{"compound": "Be2GaSi2N5", "space_group": "Cc", "method": "LAK", "volume [Å³/atom]": 9.0}
{"compound": "Ni4TlPb4Bi8", "space_group": "P2_1", "system": "(120) slab, NSP calculation", "method": "DFT (r2SCAN)", "remark": "perhaps lowered by a distortion", "surface energy [J/m2]": 0.14}
{"compound": "chalcopyrite silver aluminium diselenide", "space_group": "I-42d", "system": "beryllium substitutional on aluminum", "method": "r²SCAN, against HSE06's band edges", "defect's deepest level, from the nearer band edge [eV]": 0.40, "defect's acceptor level, above the valence-band top [eV]": 0.40}
{"compound": "NdFe4B", "space_group": "P6/mmm", "method": "DFT (r2SCAN)", "volume [Å³/atom]": 13.7}
{"compound": "CsPt4Si4", "space_group": "I4/m", "method": "DFT (r2SCAN)", "bulk modulus [GPa]": 105}
{"compound": "CaHg2ZnTe4", "space_group": "I-42m", "method": "r²SCAN+rVV10", "volume [Å³/atom]": 35.0}
{"compound": "Ni8In3GaTaTe8", "space_group": "P6_3/mmc", "system": "(10-11) slab, NSP calculation", "method": "r²SCAN+rVV10", "surface energy [J/m2]": 0.94}
{"compound": "FeRh3Al4", "space_group": "P4/mmm", "system": "neutral missing iron atom", "method": "DFT (r2SCAN)", "change of the net moment by a vacancy [μB]": -3.03}